Computed values

Compound	Space group	Theory	Remark	ΔE_mix vs. I4/m Sr₂HfTiO₆ and I4/m Pb₂HfTiO₆ [meV atom⁻¹]
tetragonal SrPbHfTiO₆	I4̄	WC	doubtful: it includes the strain energy of another functional's geometry	-0.791